First-principles data

According to r²SCAN+D3(BJ), Zr2TaNbSe4Te4 (C2/m) has a computed energy band gap of 0.00 eV.
According to N12, the (100) surface of GeNiTa (Pnma) (6.2 Å film) (remark: doubtful: it includes the strain energy of another functional's geometry) has an E_surf of 2.99 J m-2.
According to PET-MAD-S 1.6 (machine-learned potential), Al5CuY3 (P-62m) (remark: without LO-TO splitting) has a top zone-centre optical mode of 301 cm^-1.
At the DFT-LDA level, MgNiSc (P4/mmm) (remark: doubtful: it includes the strain energy of another functional's geometry) shows an E_form of -0.20 eV/atom.
According to HSE06 hybrid DFT, a neutral tin vacancy (VSn) in Pd5Sn (R32) (24-atom cell, Sn-rich) (remark: doubtful: it includes the strain energy of another functional's geometry) has a defect formation enthalpy ΔHf of 4.16 eV.
At the r²SCAN+rVV10 level, a substitutional antimony impurity at the tellurium site (SbTe) (site 4 of 5) in Hf2Pt2Se3Te5 (Cm) (10% Sb) shows a unit cell dimension a of 24.77 angstrom, a lattice constant b of 3.884 angstrom, a unit-cell parameter c of 6.723 angstrom, a mean dopant–neighbour distance over the 3 closest atoms of 2.893 angstrom and a volumetric strain based on volume per atom of -1.937 %.
According to GGA-PBEsol, the (110) surface of Al4CuIr3 (P4/mmm) (6.3 Å film) has a density of states within about 0.2 eV of the Fermi energy of 0.500 states/eV per atom.
At the r²SCAN+rVV10 level, SbSe4Sn2 (Fdd2) (remark: doubtful: it includes the strain energy of another functional's geometry) shows an E_form of -0.33 eV/atom.
At the HSE06 hybrid DFT level, a neutral carbon interstitial defect (C_i) in AlPt6Zn8 (R-3) (30-atom cell) shows a density of states within about 0.4 eV of the Fermi energy of 0.295 states/eV per atom.
Measurements on bulk PdSn (B31, Pnma) find a band gap of 0 eV (a metal, no gap). According to HSE06 hybrid DFT, the (10-10) surface of PdSn (P63/mmc) (14.1 Å film) has a computed energy band gap of 0.00 eV.
At the rVV10 level, Hf2S3Se3Ta (R3) (remark: without LO-TO splitting) shows a top zone-centre optical mode of 311 cm^-1.
According to MACE-MPA-0 (machine-learned potential), the (110) surface of Ba2MgSr (P4mm) (15.0 Å film) has an E_surf of 0.31 J m-2.